First-principles data

When FeGa₂S₄ (I-4, no. 82) is calculated with DFT (r2SCAN), the CBM effective mass is 5.00 m_e.